DFT results

With r2SCAN+rVV10, we obtain for one CH4 molecule in As₂Se₃ (amorphous) (at one cell's lowest site, centred 2.72 Å from the nearest atom of the undisturbed glass, closest contact H to Se 3.02 Å, at rest) (remark: a learned potential made the glass) a 7th highest harmonic normal-mode frequency of the gas species with the glass network fixed of 1300 1/cm, a 8th highest harmonic normal-mode frequency of the gas species with the glass network fixed of 1300 1/cm, a 9th highest harmonic normal-mode frequency of the gas species with the glass network fixed of 1300 1/cm, a 10th highest harmonic normal-mode frequency of the gas species with the glass network fixed of 220 1/cm, a 11th highest harmonic normal-mode frequency of the gas species with the glass network fixed of 140 1/cm and a 12th highest harmonic normal-mode frequency of the gas species with the glass network fixed of 140 1/cm.
With hybrid DFT (HSE06), we obtain for O_i near the a-Al₂O₃/a-InGaZn₄O₇ interface (4.4 Å into the amorphous Al2O3 from interface 1, bonded to 3 Al at charge +2, bonded to 4 Al at charge -2) (remark: one site in one model; the glass itself may hold the carrier; the defect moves or rebonds away from this site; its depth differs with its charge; this method missed its lab check) a (+1/0) charge transition level above the VBM of amorphous InGaZn₄O₇ of 0.77 eV, a conduction band minimum of amorphous InGaZn₄O₇ minus the (+1/0) charge transition level of 1.71 eV, a (+1/0) charge transition level above the VBM of amorphous Al₂O₃ of 0.74 eV and a conduction band minimum of amorphous Al₂O₃ minus the (+1/0) charge transition level of 4.70 eV.
Calculations on an O atom (bonded to 2 Ga and 1 Zn; 3.15 Å from the defect) at an O vacancy with one H 2.5 Å away (charge +1; as H on metal; the missing O was bonded to 3 Ga; the metals nearest to the vacant site are Ga at 1.8 Å, Ga at 2.2 Å, Ga at 2.3 Å, Zn at 2.8 Å and Ga at 3.1 Å) in amorphous multicomponent oxide with In, Ga and Zn cations in a mole ratio of 1:4:1 with LAK on r2SCAN geometries (remark: such values missed their lab check; a learned potential made the glass) yield a C_Q(¹⁷O) of 4.65 MHz.
Calculations on a calcium atom occupying a ruthenium lattice site in RuSi (ruthenium monosilicide) (space group Pm3̄m) with optB86b-vdW on r2SCAN geometries (remark: not checked against measurements; may not be converged with the cell's size) yield a heat of solution of calcium (references: bulk Ca and bulk Ru) of 3.64 eV.